formula  symmetry  system  theory  remark  result
initially adsorbate-free Al(111) slab with Br added at an areal density of 3.6 nm⁻²  -  recoil ejection of AlBr from the surface, kick along the outward normal to the group AlBr as a whole with ligands that it shared with its neighbours, which has 9 Al-Al and 1 Br-Al bonds to the surface and whose Al lies 2.66 Å below the highest atom, 0.83 nm² cell at 0 K  r²SCAN+rVV10 on r²SCAN geometries  the same calculation in r2SCAN missed its lab check on differences between elements' cohesive energies  frozen-atom removal energy (to take neutral AlBr far away with every atom frozen) 3.02 eV
AlN  -  Si–vacancy defect pair (Si_{Al}–Va_{Al}), total magnetic moment 2 μB for q = +2 and 3 μB for q = +1, metastable configuration at q = +2  HISS  may be a broken-symmetry spin state; the spin is unsure; the pair isn't bound at some charges  mass-weighted displacement ΔQ between the charge states (+2/+1) 1.28 amu^½ Å; largest displacement of an atom between the charge states (+2/+1) 0.14 Å
an extra Cr atom in amorphous InGaZnO4  -  charge +4, Fermi level at mid-gap, mean over cells' lowest sites  PBEsol on r²SCAN geometries  not checked against measurements; a learned potential made the glass; an electronic state is unsure  solution energy (against bulk Cr) -3.54 eV; solution energy (against a free Cr atom) -8.29 eV
α-Al2O3  R-3c  Ca–Hf defect pair (Ca_{Al}–Hf_{Al}), charge +1, spin 1/2, about C1 symmetry, nucleus: O with 4 Al at 1.84 to 1.98 Å, 2.79 Å from the atom with the most spin  r²SCAN on HSE06 geometries  -  quadrupole coupling eQVzz/h of ¹⁷O 1.92 MHz; net spin on the atom (in its Voronoi cell) 0.030 electrons
Rh(acac)2 → Rh(acac) + acac (all species adsorbed on Rh(100))  -  acac: acetylacetonate  r²SCAN+rVV10//rev-vdW-DF2  the same calculation in rev-vdW-DF2 missed its lab check; DFT didn't follow the whole path  activation barrier from the adsorbed reactant 0.78 eV
CMo2  Pbcn  F interstitial defect (F_{i}), energetically preferred site, F with 3 Mo and 1 C neighbors, referenced to F2 gas  r²SCAN  not checked against measurements  solution energy (without zero-point energy) 0.30 eV; solution energy (with zero-point energy) 0.32 eV
parallel bilayer of WSi2N4 sliding from AbBcBbA BcCaCcB to AbBcBbA CaAbAaC stacking  -  under 1 GPa of vertical compressive stress, atomic planes lettered upward, capitals mark anions  optB86b-vdW  not checked against measurements; this method probably binds layers somewhat too strongly  sliding barrier 15.49 meV per unit cell; sliding barrier per area 2.115 meV/Å²
a-GaZnO (Ga:Zn = 2:1)  -  O atom (bonded to 2 Ga and 1 Zn; 3.02 Å from the defect) at an O vacancy with one H 4.1 Å away (charge -1; as H on metal; the missing O was bonded to 2 Ga and 1 Zn; the metals nearest to the vacant site are Zn at 1.3 Å, Ga at 1.4 Å, Ga at 2.5 Å, Ga at 3.3 Å and Ga at 3.7 Å)  r²SCAN  such values missed their lab check; a learned potential made the glass; metals trap two of the electrons; includes a lasting rearrangement of the glass  quadrupole coupling C_Q of ¹⁷O 5.62 MHz; field-gradient asymmetry η 0.41
gaseous ICl3  -  name: iodine trichloride  G0W0@ωB97X-D3(BJ)//ωB97X-D3(BJ)  -  binding energy of occupied level 7 (counted from the highest, with levels of like energy grouped) 14.4 eV; binding energy of occupied level 8 (counted from the highest, with levels of like energy grouped) 15.5 eV
GaN  P63mc  Cu replacing Ga at a mixed edge–screw threading dislocation with an a+c Burgers vector, b = 1/3⟨11-23⟩, line direction [0001], slip plane (1-100), lowest-energy core found, one defect every 10.4 Å along the line  HSE06 on r²SCAN geometries  not checked against measurements  most stable charge state (at the core, Fermi level at mid-gap) -1 e; most stable charge state (in the bulk, Fermi level at mid-gap) -1 e; transition level above the bulk valence band (0/-1, at the core) 1.38 eV; transition level above the bulk valence band (-1/-2, at the core) 2.74 eV; transition level above the bulk valence band (+1/0, in the bulk) 0.30 eV; transition level above the bulk valence band (0/-1, in the bulk) 0.99 eV
CH3CH2I(ads) → CH2CH2I(ads) + H(ads) on acetylacetonate-covered Ir(111) (3.1 ligands/nm²)  -  1.61 nm² cell, acac: acetylacetonate  optB88-vdW//rev-vdW-DF2  the same calculation in rev-vdW-DF2 missed its lab check on clean surfaces' barriers; the layer rearranges into a higher form than its reference, and a lower one may exist; an adsorbed state may be short-lived; the layer rearranges into a lower form than its reference; the layer has a lower arrangement that the search missed; the barrier may be too high, as the path starts above the reactants' lowest state; the search may have missed a lower arrangement of the layer  reverse activation barrier from the separately adsorbed products 1.39 eV
beta-Ga2O3  C2/m  Sn on Ga's site next to a vacancy of O, on the Ga site with 4 O neighbours at a mean 1.84 Å and the O site with 3 Ga neighbours at a mean 1.91 Å, net spin 1 μB at charge +2 and 0 μB at charge +1, in a metastable form at charge +2  HSE06  one charge is never the lowest (negative U); the pair isn't bound at some charges; such values missed their lab check  emission width at 0 K (electron capture at charge +2) 0.48 eV
O vacancy in the interfacial region between Al2O3 and the In-terminated InP(001) substrate  -  2.5 Å into the amorphous Al2O3 from interface 1, the upper cation-terminated (001) face of InP against Al2O3, total charge +1, reaction: H in the O vacancy → the vacancy + H on a nearby anion  r²SCAN  one path at one site in one model; not checked against measurements  forward barrier 1.77 eV; reverse barrier 0.25 eV; reaction energy (final less initial state) 1.52 eV
shorted PbZr0.5Ti0.5O3-based FeCAP (P4mm phase, (001) orientation) with Cr(001) electrodes  -  17 cation planes thick, ending in (Zr,Ti)O2, ordered alloy, bcc Cr strained to fit the film, abrupt single-domain model  LDA on r²SCAN+rVV10 geometries  not checked against measurements; carriers spilled into the film in r2SCAN+rVV10, so barriers and fields reflect a pinned band edge, not the interface  out-of-plane electric field in the film (negative if it opposes the polarization) -1.6 MV/cm
amorphous oxide with a metal composition of In:Ga:Zn = 5:1:3  -  O atom (bonded to 2 In and 1 Ga; 3.36 Å from the defect) at an O vacancy (charge 0; the missing O was bonded to 3 In and 1 Zn; nearest metals Zn at 1.7 Å, In at 2.0 Å, In at 2.2 Å, In at 2.8 Å and Zn at 3.0 Å)  LAK on r²SCAN geometries  such values missed their lab check; a learned potential made the glass; it may ionize in a larger cell  quadrupole coupling C_Q of ¹⁷O 5.56 MHz
gas-phase dissociation PtF(acac) → Pt(acac) + F  -  acac: acetylacetonato  ωB97M-V//ωB97X-D3(BJ)  not checked against measurements  bond dissociation energy at 0 K 4.41 eV
OH-terminated m-ZrO2(-111) (4.5 bridging OH nm⁻²)  -  Cl atom (bonded to Si, and to Zr of the surface; accepting an H bond from O) of intact adsorbed SiH2Cl2, adsorption density 0.75 nm⁻²  PBEsol ΔSCF on r²SCAN+rVV10 geometries  its lab check passed, but had no case like this; at best metastable, as a reacted form is lower; a bond of the surface opens  core-level Cl 2p3/2 binding energy (from the vacuum level of the adsorbate-free surface, calibrated to one measured line) 203.17 eV
cubic Sc2O3  Ia-3  vacancy of Sc, on the Sc site with 6 O neighbours at a mean 2.12 Å, net spin 1 μB at charge +2 and 0 μB at charge +1  HSE06  the same atoms are lower as another defect; the spin is unsure; may be a broken-symmetry spin state  transition level above valence band (+2/+1) 0.69 eV; transition level below conduction band (+2/+1) 5.02 eV
alpha-cristobalite SiO2 (101) surface carrying 4.9 × 10¹⁴ single silanols/cm²  -  band of the torsion of OH bonded to Si (mixed with the torsion of OH bonded to Ge; one mode per cell) at the reacting site before the step Ge-O-H* + Hf(NMe2)4 → Ge-O-Hf(NMe2)3* + HNMe2 (earlier: GeCl4 binds at O-H and loses Cl as HCl, then H2O replaces the grafted group's Cl with OH, releasing HCl (three times)), cell area 1.6 nm²  PBEsol  such values missed their lab check in r2SCAN+rVV10; less sure, as it couples to atoms that were held  harmonic wavenumber 613 cm-1
bare GaAs(110)  -  C atom (bonded to 3 H and C; 2.9 Å above the adsorbate-free surface's top heavy atom; one of 2 alike) of intact adsorbed AlEt3, coverage 0.74 per nm²  HSE06 ΔSCF on r²SCAN+rVV10 geometries  not checked against measurements; partly dissociated, with a bond stretched by over 18%  core-level C 1s binding-energy shift (relative to C bonded to 3 H and C in gaseous AlEt3) -0.79 eV
CdTe  F-43m  compressive loading in the [111] direction, uniaxial stress state  r²SCAN  -  true compressive stress (at 12% compressive strain) 5.36 GPa; true compressive stress (at 14% compressive strain) 6.09 GPa; true compressive stress (at 16% compressive strain) 6.76 GPa; true compressive stress (at 18% compressive strain) 7.43 GPa; true compressive stress (at 20% compressive strain) 8.06 GPa; true compressive stress (at 22% compressive strain) 8.68 GPa
AlIr  Pm-3m  Al-site Mn (Mn_{Al})  PBEsol on r²SCAN geometries  not checked against measurements  solution energy (against bulk Mn and bulk Al) 1.32 eV
gas-phase Al(N(CH3)2)3 + F -> Al(CH3NCH2)(N(CH3)2)2 + HF  -  -  ωB97M-V//ωB97X-D3(BJ)  -  reaction enthalpy at 298 K -183.7 kJ/mol; Gibbs energy of reaction at 100 °C and 1 bar -197.9 kJ/mol; Gibbs energy of reaction at 200 °C and 1 bar -202.0 kJ/mol; Gibbs energy of reaction at 300 °C and 1 bar -206.3 kJ/mol; Gibbs energy of reaction at 400 °C and 1 bar -210.6 kJ/mol
the reactant complex of the gas-phase reaction MoCp2 + Si(OOH)(OSiH3)3 → MoH(OOSi(OSiH3)3)Cp2  -  triplet; second reactant: a molecular model of a hydroperoxide; surface modeled: silica  PW6B95-D3(BJ)//ωB97X-D3(BJ)  not checked against measurements  enthalpy at 298 K relative to the separated reactants -45.6 kJ/mol
rock salt ZnO with Na on 4.17% of the cation sites and B on 4.17% of the cation sites  -  stress-free, one quasi-random Zn44Na2B2O48 cell  r²SCAN  the same calculation in HSE06 missed its lab check  theoretical band gap (counting any defect levels) 1.64 eV
isolated Ag adatom on Ni(111) under 1.5% biaxial tensile strain  -  -  RPBE  not checked against measurements  hopping diffusion barrier in the easiest direction 0.047 eV
gaseous Sc(NMe2)2(OH)⁻  -  doublet, anion of: bis(dimethylamido)(hydroxo)scandium  ωB97X-D3(BJ)  -  Sc-N distance (center to ligand) 2.039 Å; Sc-O distance 1.937 Å; N-Sc-N angle 110 degrees; smallest N-Sc-O angle 111 degrees; largest N-Sc-O angle 114 degrees
the reaction TiI4* → TiI3* + I* on Al-terminated Al3Ti(110) precovered with 17.1 Al per nm²  -  1.4 nm² cell  harmonic transition-state theory on r²SCAN+rVV10//rev-vdW-DF2  the same calculation in rev-vdW-DF2 missed its lab check on clean surfaces' barriers; the saddle has no imaginary mode on a rigid slab; may be too fast, as any rise to the separated fragments isn't counted  log10 of the reaction probability per collision from the gas (300 °C) 0.0
a-InGaO (In:Ga = 1:1)  -  In atom (bonded to 5 O at 2.05 to 2.16 Å), pristine, quenched model 8  r²SCAN  such values missed their lab check, which had only other elements; a learned potential made the glass  quadrupole coupling C_Q of ¹¹⁵In 267 MHz; field-gradient asymmetry η 0.23
amorphous oxide with a metal composition of In:Ga:Zn = 1:3:6  -  O atom (bonded to 1 Ga and 2 Zn at 1.80 to 1.95 Å), pristine, quenched model 8  r²SCAN  such values missed their lab check; a learned potential made the glass; the sign means little, as η is near 1  quadrupole coupling C_Q of ¹⁷O -3.12 MHz; field-gradient asymmetry η 0.99
amorphous oxide with a metal composition of In:Ga:Zn = 1:2:1  -  O atom (bonded to 3 Ga; 3.23 Å from the defect) at an O vacancy (charge 0; the missing O was bonded to 2 Ga and 1 Zn; nearest metals Zn at 1.6 Å, Ga at 1.7 Å, Ga at 2.3 Å, Ga at 2.8 Å and Zn at 3.7 Å)  HSE06 on r²SCAN geometries  such values missed their lab check; a learned potential made the glass  quadrupole coupling C_Q of ¹⁷O 3.86 MHz
the aqueous cleavage of the Si-O bond of Si(OSiH3)(OH)2-OSiH3 (a cluster model of SiO2) by HF2⁻  -  6 further explicit waters, etchant at 1 mol/L, associative path  ωB97M-V/SMD//B3LYP-D4  this method missed its lab check  Gibbs energy barrier at 25 °C (largest rise from the reactants or any minimum reached first) 43.6 kJ/mol; log10 of the Eyring rate per bond in s⁻¹ (25 °C, 1 mol/L of etchant) 5.2; log10 of the second-order Eyring rate constant per bond in L mol⁻¹ s⁻¹ (25 °C, dilute limit) 5.2